DFT results

According to rev-vdW-DF2, the band of the Si-O stretch of OH bonded to Si (mixed with the bend of OH bonded to Si; motion of the slab's own bonds; the higher in wavenumber of 2 such; one mode per cell) at the reacting site after the step O-H* + O-HfCl3* → (O)2HfCl2* + HCl (earlier: HfCl4 binds at O-H and loses Cl as HCl) on a-SiO2 surface at a coverage of 4.1 OH/nm² (1.5 nm² cell) (remark: not checked against measurements; one small patch, and a learned potential made the glass; the product may have lower forms) has an IR intensity per cell from the dynamic dipole normal to the surface of 46 km/mol. At the DFT (PBEsol) level, the band of the rock of CH3 bonded to Si (the 3rd highest in wavenumber of 3 such; 2 modes per cell) at the reacting site after the step N-H* + SiMe3(NMe2) → N-SiMe3* + HNMe2 on Si(100)-(2×1), with one NH2 and one H on each dimer, and every NH2 on the same side of the row (1.2 nm² cell) (remark: not checked against measurements; the product may have lower forms; rough, from few k-points) shows an integrated IR absorption intensity per cell, summed over both in-plane polarisations of 19 km/mol.